[r2SCAN+rVV10] gaseous (tert-butylimido)tris(diethylamido)niobium (Nb(NtBu)(NEt2)3), Nb atom (bonded to 4 N), molecule in vacuo: shortest Nb–N bond = 1.77 angstrom, longest Nb-N bond distance = 2.02 angstrom